Calculated properties

We ran AMSET without the carriers' screening of phonons (r2SCAN's bands fitted to HSE06's, with spin-orbit coupling) on orthorhombic Sr2Ge in Pnma and found that its electron mobility at n = 10¹⁹ cm⁻³ and 600 K (AMSET) is 46 cm²/(V s).